With EV93, we obtain for Ga1 In4 N6 Sc1 [Cm] a calculated max. energy gap near E_F of 0.903 eV and a calculated HOMO-LUMO gap of 0.903 eV.
Calculations on neutral platinum on the molybdenum site (Pt(Mo)) (site 1 of 4) in Ag1 Mo9 Pt2 [P2/m] (24-site supercell) with GGA-PBEsol yield a density of electronic states g(E) within roughly 0.4 eV on either side of the Fermi level of 0.772 states/eV per atom.
Calculations on neutral interstitial hydrogen (Hᵢ) in Ni2 Pt3 Y1 [P6/mmm] (36-site supercell) with r²SCAN yield a maximum host-atom displacement Δr_max of 0.094 Å.
With r²SCAN, we obtain for Cd1 Se1 Te1 Zn1 [Pmn2₁] a unit-cell edge length a of 4.291 Å, a b-axis length of 8.772 Å and a unit cell dimension c of 6.036 Å.
With LDA, we obtain for Y1 Zn2 Zr1 [P4/mmm] a calculated energy band gap of 0.00 eV.
With r²SCAN, we obtain for a manganese-for-cadmium substitution (Mn(Cd)) (site 4 of 5) in Cd5 Hg1 Te6 [P1] (site fraction 1/10) a total spin moment per cell of 5 μ_B and a maximum spin magnetic moment on a single atom of 4.531 μ_B.
Calculations on an oxygen-for-nitrogen substitution (O(N)) in Co3 Ga1 N1 [R-3m] (site fraction 1/7) with HSE (remark: doubtful: the cells may be in different spin or electronic states, so their differences needn't come from the stated change) yield a total spin moment per cell of 22.09 μ_B and a maximum spin magnetic moment on a single atom of 1.303 μ_B.
Calculations on the (110) facet of Pt3 Si4 Zr2 [Cmce] (t_film = 5.1 Å) with HSE (remark: doubtful: it includes the strain energy of another functional's geometry) yield a specific surface energy of 1.58 J/m².
Calculations on a neutral aluminum vacancy defect (Vac(Al)) (4-fold site) in Al3 La1 Si1 [I4mm] (25-site supercell, all Δμ = 0 relative to the elemental phases) with GGA-PBEsol yield an E_f of 0.67 eV.
With r2SCAN+SOC, we obtain for neutral niobium on the tantalum site (Nb(Ta)) in Co2 Nb1 Ru4 Ta1 [P4/mmm] (32-site supercell) a density of electronic states g(E) within roughly 0.4 eV on either side of the Fermi level of 1.009 states/eV per atom.
With r²SCAN, we obtain for the (11-20) facet of Bi2 Hf3 P2 Zr1 [P3m1] (t_film = 3.8 Å) (remark: doubtful) a density of electronic states g(E) within roughly 0.2 eV on either side of the Fermi level of 0.511 states/eV per atom.
Calculations on the (001) facet of I3 In2 Na1 [Immm] (t_film = 14.3 Å) with GGA-PBEsol yield an E_vac − E_VBM of 4.91 eV.
Calculations on Al2 Mo1 Ta3 W2 [I4mm] with LAK (remark: doubtful: it includes the strain energy of another functional's geometry) yield a formation energy per atom of -0.11 eV atom⁻¹.
With HSE06+D3(BJ), we obtain for Hf2 S2 Se4 V1 [Cm] a calculated energy band gap of 0.00 eV.
Calculations on Co1 Cr1 Ta1 V1 [I4/mmm] with LDA yield a density of electronic states g(E) within roughly 0.4 eV on either side of the Fermi level of 1.122 states/eV per atom and a maximum spin magnetic moment on a single atom of 0.000 μ_B.
Calculations on Mo2 Ta1 W1 [Imm2] with SevenNet-l3i5 (machine-learned potential) yield a lowest Γ-point phonon frequency excluding acoustic modes (imaginary reported as negative) of 118.1 1/cm.
Calculations on Hf1 Sn1 Zr1 [P-62m] with r²SCAN yield a formation energy per atom of -0.49 eV atom⁻¹.
Calculations on Ag2 Cu1 Ni4 [Cmcm] with GGA-PBEsol yield a V/N of 12.3 Å³/atom.
Calculations on P substituting for O (site 4 of 4) in Sn3GeO8 [Pmmm] (1 in 16) with SevenNet-0+D3(BJ) (machine-learned potential) yield a ΔE_sub of 6.14 eV.
Calculations on a hafnium-for-yttrium substitution (Hf(Y)) in Cu2 Rh3 Y1 [P6/mmm] (site fraction 1/6) with PET-MAD-S 1.6 (machine-learned potential) (remark: doubtful: this method may have relaxed the cell to another structure than the given one) yield a ΔE_sub of 0.66 eV.
Calculations on a silicon-for-gallium substitution (Si(Ga)) in Ga1 Sc1 Ta1 [P4/nmm] (site fraction 1/8) with LDA yield a density of electronic states g(E) within roughly 0.4 eV on either side of the Fermi level of 0.725 states/eV per atom.
With r²SCAN, we obtain for substitutional iron (Fe(Mn)) in Mn [Fm-3m] (site fraction 1/27) a unit-cell edge length a of 3.468 Å, an average of the 12 shortest interatomic distances from the doping site of 2.442 Å and a change in cell volume per atom of -0.195 %.
Calculations on the (100) facet of Ca1 Ga1 Ge1 Pd2 [P4/nmm] (t_film = 8.3 Å) with GGA-PBEsol yield a specific surface energy of 1.14 J/m².
With r²SCAN, we obtain for the (11-20) facet of As1 Ga1 In4 Sb4 [R3m] (t_film = 6.7 Å) a specific surface energy of 0.48 J/m².
With GGA-PBEsol, we obtain for Ba2 Ca1 F6 [Immm] an electron effective mass of 0.51 m₀.
With r²SCAN, we obtain for the (10-10) facet of Fe1 Sc6 Se2 [P-62m] (t_film = 19.0 Å) a film thickness measured between the outermost atomic centers of 17.45 Å.
Calculations on a neutral carbon vacancy defect (Vac(C)) (site 1 of 2) in C2 Ge1 Si11 [Cm] (28-site supercell, all Δμ = 0 relative to the elemental phases) with HSE (remark: doubtful: it includes the strain energy of another functional's geometry) yield an E_f of 1.06 eV.
Calculations on Co substituting for Rh in V6RhPt [Pm-3] (1 in 4) with PET-OMat-S (machine-learned potential) yield a ΔE_sub of 0.64 eV.
With r²SCAN, we obtain for the (010) facet of Pt1 Sc2 Sn1 [P2₁/m] (t_film = 4.4 Å) an E_vac − E_VBM of 3.85 eV.
Calculations on the (10-10) facet of Ga1 La6 Sn2 [P-62m] (t_film = 14.1 Å) with PET-OMAD-S (machine-learned potential) yield a specific surface energy of 0.67 J/m².
With MS0, we obtain for S1 Se4 Te1 W3 [Cm] (remark: doubtful: it includes the strain energy of another functional's geometry) a formation energy per atom of -0.45 eV atom⁻¹.
With r2SCAN+rVV10, we obtain for the (100) facet of Bi1 Ca2 O1 Sb1 Sr2 [I4mm] (t_film = 9.5 Å) a specific surface energy of 1.05 J/m².